First-principles data

r2SCAN+rVV10 gives the reaction O-AlMe2* + OH → O-AlMe(OH)* + Me (ligand's substitution by a radical; following O-H* + AlMe3 → O-AlMe2* + CH4; the grafted Al is bonded to one O and one OH of the surface) on α-cristobalite SiO2(101) at a hydroxyl coverage of 4.9 nm⁻² (one OH per silanol Si) (1.63 nm² surface cell) a post-reaction bond distance R(Al-O) of the newly formed bond of 1.75 angstrom.